Calculated properties

With r2SCAN+rVV10, we obtain for the reaction 1/2 Cl2(g) → Cl(surface) on initially bare diamond(100), with symmetric dimers (2×1), after adsorbing 2.0 Cl per nm² (1.01 nm² cell) (remark: this method missed its lab check on metals; r2SCAN+rVV10's magnetism here may be an artefact) a mean reaction energy (from zero up to this coverage) of -2.27 eV.

With HISS, we obtain for interstitial H in amorphous In-Hf oxide (In:Hf = 5:1) (remark: a learned potential made the glass; not checked against measurements; some of its traps are shallow in r2SCAN, and may ionise in a larger cell) a standard deviation over sites of the energy as a hydroxyl beside two trapped electrons less that as a hydride (charge -1) of 0.43 eV.